Compound  Space group  Method  Result
monoclinic Sn3Ba2O8  C2/m  r2SCAN  crystal density 5.97 g/cm3; E_hull (compound itself excluded from the hull) 44 meV/atom; cohesive energy E_c 5.06 eV per atom
orthorhombic AlNi2NaO6  Cmcm  r2SCAN+U+rVV10  crystal density 3.93 g/cm3
orthorhombic CoBa2SbO6  Amm2  r2SCAN+U  crystal density 6.65 g/cm3
triclinic CuK11Si12O12N12  P1  r2SCAN+rVV10  crystal density 3.10 g/cm3; E_hull (compound itself excluded from the hull) 40 meV/atom; cohesive energy E_c 5.28 eV per atom